Compound & System & Functional & Remark & Result \\
\hline
vacuum-separated Hf0.5Zr0.5O2 (100) slab containing 8 cation planes and constructed from the non-centrosymmetric orthorhombic structure (space group Pca2_1) & both faces modified, each with 2 × (2 F replacing one O) per 26 Å² cell, Hf and Zr occupying alternate planes, polar along c & r2SCAN+rVV10 & not checked against measurements & mean bond length of F bound to 1 cation (at the polarization's negative face) 1.89 Å; mean Bader charge of F bound to 1 cation (at the polarization's negative face) -0.65 e; ⟨M–F⟩ bond length of 2-coordinated F at the negative polar (P⁻) termination 2.10 angstrom; mean Bader charge q_B of fluorine with 2 cation neighbours at the negatively polarised face -0.74 e; ⟨M–O⟩ bond length of 3-coordinated O at the negative polar (P⁻) termination 2.12 angstrom; mean Bader charge q_B of oxygen with 3 cation neighbours at the negatively polarised face -1.33 e \\
M-phase (P21/c) ZrO2 (-101) film with 8 layers of metal ions and vacuum on both sides & O → 2 F substitution, 3 per 35 Å² on each side & r2SCAN+rVV10 & not checked against measurements & mean d(cation–F) for 1-coordinate F at the surface 1.90 angstrom; average Bader charge q(F) at surface sites with 1 nearest-neighbour cation -0.68 e; average bond length of 2-fold coordinated surface F 2.14 angstrom; average net atomic charge (Bader) of surface fluorine with 2 cation neighbors -0.75 e; average bond length of 3-fold coordinated surface O 2.08 angstrom; average net atomic charge (Bader) of surface oxygen with 3 cation neighbors -1.28 e \\
M-phase (P21/c) HfO2 (010) film with 6 layers of metal ions and vacuum on both sides & O → 2 F substitution, 2 per 26 Å² on each side & r2SCAN+rVV10 & not checked against measurements & mean d(cation–F) for 1-coordinate F at the surface 1.89 angstrom; average Bader charge q(F) at surface sites with 1 nearest-neighbour cation -0.66 e; average bond length of 2-fold coordinated surface F 2.09 angstrom; average net atomic charge (Bader) of surface fluorine with 2 cation neighbors -0.72 e; average bond length of 3-fold coordinated surface O 2.08 angstrom; average net atomic charge (Bader) of surface oxygen with 3 cation neighbors -1.30 e \\
6-cation-layer free-standing (10-10) slab of hexagonal wurtzite AlN (P63mc) & 2×1 slab, coverage of 2 HF per 31 Å² on each face & r2SCAN+rVV10 & not checked against measurements & mean d(cation–F) for 1-coordinate F at the surface 1.66 angstrom; average Bader charge q(F) at surface sites with 1 nearest-neighbour cation -0.86 e; average bond length of 4-fold coordinated surface N 1.88 angstrom; average net atomic charge (Bader) of surface nitrogen with 4 cation neighbors -2.41 e; mean cation–NH bond distance for 3-fold coordinated NH at the surface 1.88 angstrom; avg. NH Bader charge (at the surface, bound to 3 cations) -1.60 e \\